DFT results

PBEsol predicts that Zn2HgCdMg2Te6 in P2 has a hole conductivity effective mass (directional harmonic mean) of 0.334 m₀, an ω_max(Γ) of the simulation cell of 265.4 1/cm and a mixing energy relative to MgCdZnTe3 and MgHgZnTe3 in the P2 structure of 0.021 meV/atom.
r2SCAN+rVV10 predicts that Sc2LaCs3S6 in Cm has a volume per atom of 28 Å^3/atom.
TASK gives PbPt2Ti2Si in R3m (lattice fixed to that of Ti2Pt2GeSi) a calculated min. direct gap of 1.524 eV.
r2SCAN+D3(BJ)-ATM gives Ag2ZnSiS4 in I-4 (+1.6% uniaxial strain along [110], other dimensions held) a calculated band-gap energy of 2.1 eV. Measurements on unstrained Ag2ZnSiS4 (Pc) find an optical gap of 3.28 eV.